compound	space group	case	theory	remark	result
beta-Si3N4	P63/m	C on N's site, charge +1, C3 symmetry	HSE06 at r2SCAN's lattice	-	bond length C-N (at the defect) 1.675 Å
(101) face of alpha-cristobalite SiO<sub>2</sub> carrying 4.9 hydroxyls per square nanometre as single silanols	-	C atom (in C4H12NSi; bonded to N and 3 C) of the adsorbed product of the step O-H* + SiH2(NHtBu)2 → O-SiH2(NHtBu)* + tBuNH2, coverage = 0.61/nm2	r2SCAN+rVV10	the product may have lower forms	bond length C-N 1.49 Å; bond length C-C 1.53 Å; height above the adsorbate-free surface's top heavy atom 2.7 Å